First-principles data

Ag5 Ga1 O2 (space group P-3m1, No. 164); r²SCAN; ΔHf -0.69 eV/atom